First-principles data

r²SCAN gives a Ti5S4(110) slab (space group I4/m, tetragonal) (19.7 Å film) a work function Φ of 3.50 eV.

AM05 gives a C11b PdTi2(101) slab (11.8 Å film) a work function Φ of 2.67 eV.

HSE gives a Sn6CuNi(10-10) slab (space group R-3, rhombohedral) (8.9 Å film) (remark: doubtful: the cells may differ in a second way, such as a distortion that only some of them made, so their differences needn't come from the stated change) a work function Φ of 4.15 eV.

r2SCAN+SOC predicts that an AlAg3(100) slab (space group C2/m, monoclinic) (8.0 Å film) has a work function Φ of 4.26 eV.

BEEF-vdW gives a Ta2ZrHfSi2(100) slab (space group I4mm, tetragonal) (7.6 Å film) a work function Φ of 4.33 eV.

r²SCAN gives a GaZr2N(11-20) slab (space group R3m, rhombohedral) (8.1 Å film) a work function Φ of 2.98 eV.

HSE predicts that a NbLi2F6(10-11) slab (space group P-31m, trigonal) (12.5 Å film) has a work function Φ of 4.27 eV.

HSE12s gives the (001) surface of NiCuAl (space group Cmcm) (3.8 Å film) a work function Φ of 4.63 eV.

r²SCAN predicts that a GaFe5Ti4(110) slab (space group P4/mmm, tetragonal) (4.1 Å film) (remark: doubtful) has a work function Φ of 4.15 eV.

HSE gives an AuSb(110) slab (space group Fm-3m, cubic) (6.0 Å film) (remark: doubtful) a work function Φ of 4.56 eV.

r²SCAN predicts that the (11-20) surface of La3Pd2Ag (space group R-3c) (3.8 Å film) (remark: doubtful: the cell's symmetry or starting geometry may have kept it from a lower structure) has a work function Φ of 2.63 eV.

r2SCAN+rVV10 predicts that a CuFeZr3(100) slab (space group C2/m, monoclinic) (3.9 Å film) has a work function Φ of 3.00 eV.

BEEF-vdW predicts that a GaCuPdIr(110) slab (space group F-43m, cubic) (4.2 Å film) has a work function Φ of 5.11 eV.

r²SCAN predicts that a MoTaN2(11-20) slab (space group P-3m1, trigonal) (7.2 Å film) has a work function Φ of 3.79 eV.

optB88-vdW gives an IrCa6Sr2(111) slab (space group Fm-3m, cubic) (6.5 Å film) (remark: doubtful) a work function Φ of 1.67 eV.

r²SCAN gives a CuO2Br(11-20) slab (space group R-3m, rhombohedral) (9.4 Å film) (remark: doubtful) a work function Φ of 5.98 eV.

r2SCAN+SOC gives a ZrYP2(11-20) slab (space group R-3m, rhombohedral) (13.3 Å film) a work function Φ of 3.54 eV.

HSE gives an InNb3(110) slab (space group P4/mmm, tetragonal) (7.2 Å film) a work function Φ of 4.62 eV.

HSE gives the (11-20) surface of HfZrSbAs (space group P-6m2) (3.9 Å film) a work function Φ of 4.57 eV.

optB88-vdW predicts that an IrV3(110) slab (space group Fm-3m, cubic) (6.3 Å film) has a work function Φ of 4.37 eV.

HSE predicts that a ZnRh4Sc3(10-10) slab (space group R-3m, rhombohedral) (3.8 Å film) has a work function Φ of 3.72 eV.

r²SCAN predicts that a CuIr8(100) slab (space group I4/mmm, tetragonal) (16.2 Å film) has a work function Φ of 4.86 eV.

GGA-PBEsol predicts that a Pt4Ta3(110) slab (space group I4/mmm, tetragonal) (7.1 Å film) has a work function Φ of 4.83 eV.

HSE predicts that a (001) film of TaPt2 (about 8 Å thick ({11-20} on the underlying hexagonal axes), with Al for the outermost Ta) (remark: doubtful: this k-mesh is coarse for a metal) has a work function Φ of 4.59 eV.